{"compound": "WMo₂Cr (110) surface", "space_group": "P4mm", "system": "thickness t = 8.7 Å", "method": "r2SCAN", "N(E) within ~0.2 eV of EF [states/eV per atom]": 0.813}
{"compound": "TiVO₄", "space_group": "I4₁md", "method": "PBEsol", "bulk modulus B0 [GPa]": 217}
{"compound": "TcF₂Cl₂", "space_group": "Cmmm", "system": "neutral antisite chlorine on the technetium sublattice (Cl(Tc)), supercell of 30 atoms", "method": "r²SCAN-L", "N(E) within ~0.4 eV of EF [states/eV per atom]": 0.874}
{"compound": "MgCd₃Te₄", "space_group": "Amm2", "method": "AM05", "calculated widest DOS gap near the Fermi level EF [eV]": 0.984, "calculated energy separation between the highest filled and lowest empty states [eV]": 0.984}
{"compound": "WReS4", "space_group": "Pmmn", "system": "sheet, 3 layers", "method": "rVV10", "calculated band gap Eg [eV]": 0.00}
{"compound": "RhCu2Al3", "space_group": "P4/mmm", "system": "Pb substituting for Al (next to 6 Al, 4 Cu and 4 Rh), 1 in 12", "method": "r2SCAN", "lattice parameter a [Å]": 3.061, "c [Å]": 8.729, "average distance from the impurity site to the 14 nearest atoms [Å]": 2.889, "lattice volume change on a per-atom basis [%]": 4.407}
{"compound": "A15 niobium stannide", "system": "molybdenum substitutional on tin (Mo(Sn)), 1 out of 8", "method": "MACE-MPA-0 (machine-learned potential)", "substitutional energy [eV]": 0.65}
{"compound": "Mg₆PtAg₂ (101̄0) surface", "space_group": "P3̄m1", "system": "thickness t = 4.1 Å", "method": "HSE06", "remark": "doubtful: it includes the strain energy of another functional's geometry", "surface formation energy [J/m2]": 0.95}